First-principles data

r²SCAN + one-dimensional multiphonon theory with HSE06 coupling run on rock salt MgO, substitutional Au on the Mg site, net magnetization 2 μB (q = +1), 1 μB (q = 0) (remark: the spin is unsure; the carrier changes its orbital on the way; from an extrapolated curve; other routes probably dominate; such values missed their lab check badly, and real capture can be far faster) finished: direct non-radiative multiphonon capture cross-section for electrons at room temperature, defect initially in charge state +1 = 1e-22 cm²